Calculated properties

Cu4AsTe3 (Cmm2) by GGA-PBEsol -> volume 20.5 Å³ per atom
Pb(SeO3)2 (P-3) by HSE06 hybrid DFT -> calculated smallest valence-to-conduction band separation at the same k-point 2.48 eV